Calculated properties

DFT-PBEsol run on Rh3Bi2Se2 (C2/m) finished: formation energy = -0.35 eV atom⁻¹
rev-vdW-DF2 run on Bi2Sb2Ga2Te9 (C2/m) finished: formation energy = -0.16 eV atom⁻¹
DFT-HSE06 run on BaSr2Ag6 (P6/mmm) (remark: doubtful: it includes the strain energy of another functional's geometry) finished: formation energy = -0.25 eV atom⁻¹
SCAN+rVV10 run on RhAl8 (I4/mmm) (remark: doubtful: it includes the strain energy of another functional's geometry) finished: formation energy = -0.27 eV atom⁻¹
DFT-r2SCAN run on La2Al2Pb3Ge (P3m1) (remark: doubtful: it relaxed to a cell whose proportions differ from the given one's by over 8%) finished: formation energy = -0.33 eV atom⁻¹
MS1 run on Mg4La2NiAu (Amm2) (remark: doubtful: it includes the strain energy of another functional's geometry) finished: formation energy = -0.40 eV atom⁻¹
MACE-MPA-0 (machine-learned potential) run on Ti2Co3Ir (R-3m) finished: formation energy = -0.41 eV atom⁻¹
DFT-HSE06 run on PdPt3Ge2 (Pmc21) (remark: doubtful: it includes the strain energy of another functional's geometry) finished: formation energy = -0.60 eV atom⁻¹
r²SCAN+D3(BJ) run on Bi2SeS3 (Cm) finished: formation energy = -0.40 eV atom⁻¹
SevenNet-0 (machine-learned potential) run on HfTi3Mn3Ir (Pmmm) finished: formation energy = -0.45 eV atom⁻¹
DFT-HSE06 run on Ti4Ru5Si (P4/mmm) (remark: doubtful: it includes the strain energy of another functional's geometry) finished: formation energy = -1.00 eV atom⁻¹
DFT-PBEsol run on Pt8Al (I4/mmm) finished: formation energy = -0.33 eV atom⁻¹
PET-OMAD-S (machine-learned potential) run on IrAl2 (P-62m) finished: formation energy = -0.76 eV atom⁻¹
DFT-r2SCAN run on SrRu2SiP (I4mm) finished: formation energy = -0.90 eV atom⁻¹
DFT-r2SCAN run on MgScAu2 (P63/mmc) finished: formation energy = -0.74 eV atom⁻¹
WC run on bixbyite indium(III) oxide (remark: doubtful: it includes the strain energy of another functional's geometry) finished: formation energy = -1.66 eV atom⁻¹; vs experiment: formation enthalpy = -927.4 kJ/mol (298 K)